{"compound": "CGeSiSn", "space_group": "P3m1", "method": "rev-vdW-DF2", "lattice constant a [angstrom]": 3.250, "unit-cell edge length c [angstrom]": 23.58, "calculated density [g/cc]": 5.344, "mean NN distance [angstrom]": 2.266}